Simulation summary

At the r²SCAN level, gold antimonide (AuSb) (space group Fm$\bar{3}$m) shows a ΔE (zinc blende − this structure) of 171 meV atom⁻¹. At the r²SCAN+rVV10 level, actinium antimonide (AcSb) (space group Fm$\bar{3}$m) shows a ΔE (zinc blende − this structure) of 594 meV atom⁻¹. According to r²SCAN+rVV10, rock-salt SrS (space group Fm-3m) has a ΔE (zinc blende − this structure) of 375 meV atom⁻¹.